Calculations on HfZr3V2N6 (P-3m1) with r²SCAN (remark: doubtful) yield a density of electronic states g(E) within roughly 0.4 eV on either side of the Fermi level of 0.605 states/eV per atom.
With PBEsol, we obtain for BaPbHf$_2$O$_6$ (Pmm2) a computed E$_{gap}$ of 3.51 eV.
With HSE06@PBE, we obtain for an ultrathin sheet of SnSb$_2$S$_2$Te$_2$ (remark: doubtful: the k-points may have missed a band edge, or a crossing of bands) an IP of 5.15 eV.
Experiment gives Sc2O3 (Ia-3) a static permittivity of 14.5. With PBEsol, we obtain for Sc$_2$O$_3$ (R3m) a total (electronic + ionic) dielectric constant of 25.6.
As measured, unstrained RuAl (CsCl type (B2), Pm-3m) has a density of 7.87 g/cm³ (theoretical density). Calculations on B2 RuAl (Pm-3m) (+2.4% uniaxial strain along [110]) with PBE yield a density ρ of 7.755 g/cm3, a ⟨d$_{NN}$⟩ of 2.588 angstrom, a minimum first-shell coordination distance d$_{min}$ of Ru of 2.588 angstrom, a largest Ru–ligand distance in the first coordination shell of 2.635 angstrom and a mean strain normal to the load axis of -0.598 %.
When AlB2 (P6/mmm) is measured, the formation enthalpy is -16 kcal/mol (298 K). Calculations on AlB$_2$ (P6/mmm) with PET-OMat-S (machine-learned potential) yield a formation enthalpy of -0.03 eV/atom.
Calculations on LaNbO$_4$ (P$\bar{4}$m2) with r²SCAN yield a directionally averaged hole effective mass (harmonic mean) of 8.117 m_e.
Experimentally, CdI2 (CdI2 type, P-3m1) has a density of 5.679 g/cm³ (X-ray density). Calculations on CdI$_2$ (R$\bar{3}$m) with PBE+D3(BJ) yield a density ρ of 5.698 g/cm3, a ⟨d$_{NN}$⟩ of 3.001 angstrom, a unit-cell parameter a of 4.245 angstrom, a lattice constant c of 20.52 angstrom and an average distance from the I site to its 3 nearest neighbors of 3.001 angstrom.